monoclinic indium telluride chloride [C2/m, No. 12]; SCAN (remark: doubtful: the cells may differ in a second way, such as a distortion that only some of them made, so their differences needn't come from the stated change); calculated minimum direct band gap: 1.626 eV
Ti2FeCu9 [P4/mmm]; HSE06 (remark: doubtful: it relaxed to a cell whose proportions differ from the given one's by over 8%); magnetic moment per atom: 0.64 μ_B/atom